Simulation summary

amorphous SiO2 on amorphous InGaZnO4 (model 2), Zn atom (bonded to 4 O at 1.89 to 2.08 Å and 1 F at 2.18 Å; bonded to the added F; 6.6 Å into the amorphous InGaZnO4 from the interface) at Sn on Ga's site with added F (charge 0; 5.0 Å into the amorphous InGaZnO4 from the interface) in a stack by HSE06 ΔSCF (remark: atoms' shifts narrowly missed their lab check; one small model of the interface) -> Zn 2p binding energy shift relative to the average inside the defect-free amorphous InGaZnO4 -0.22 eV
unmodified TiN (100) surface, ordered monolayer of the carboxylic acid C12H22O2 (R-COOH → RCOO* + ½ H2, R = undec-10-enyl), 2-molecule cell, 4.48 molecules/nm² by optB88-vdW on rev-vdW-DF2 geometries (remark: not checked against measurements; noisy by about 0.05 eV) -> work function of the unfunctionalized surface 3.19 eV
a-In–Ga–Zn–O with cation ratio In:Ga:Zn = 1:4:1, O atom (bonded to 1 In and 2 Ga; 3.15 Å from the defect) at interstitial H (charge +1; as a hydroxyl; nearest metals Zn at 2.4 Å, Ga at 2.6 Å, In at 2.7 Å, Ga at 2.9 Å and Ga at 3.3 Å) by HSE06 on r2SCAN geometries (remark: such values missed their lab check; a learned potential made the glass) -> nuclear quadrupole coupling constant C_Q of ¹⁷O 5.43 MHz
loss of one O atom from adsorbed MoO2I2 to the Mo(321) surface, leaving MoOI2* and O*, at an oxygen precoverage of 10.8 atoms per nm², surface cell area 1.11 nm² by harmonic transition-state theory on RPBE//rev-vdW-DF2 (remark: the barrier may be far too high, as the path may not begin at the reactant's lowest pose; the saddle has no imaginary mode on a rigid slab; the layer rearranges into a higher form than its reference, and a lower one may exist; may be too fast, as any rise to the separated fragments isn't counted) -> log10(reaction probability per collision from the gas) at 300 °C, site blocking by the layer ignored -2.8